[r²SCAN] orthorhombic HfCrB4 (space group #65): elastic constant C44 = 224 GPa, elastic constant C55 = 220 GPa, elastic constant C66 = 225 GPa